Simulation summary

We ran HSE06 on r²SCAN geometries on the F-43m SiGe host with antimony incorporated at 3.7% of the germanium lattice positions (8.7×10²⁰ cm⁻³) (atomically ordered alloy, neutral dopants on a regular lattice, r2SCAN cell of the dopant-free crystal, SOC off) (remark: not checked against measurements) and found that its EF − EC (rigid-band approximation, undoped host at the same electron concentration) is 0.269 eV and its density of states at the Fermi energy for a rigid-band model of the pristine host with equal electron density is 5.2e+21 per eV per cm³.